Crystal	Space group	System	Method	Density of states within about 0.4 eV of the Fermi energy [states/eV per atom]
AuCu$_{14}$Zn	Amm2	-	HSE	0.220
enargite-type Cu$_{3}$SbS$_{4}$	-	Pb$_{\mathrm{Cu}}$ defect (site 1 of 2), on 1 of 12 sublattice sites	r²SCAN	0.351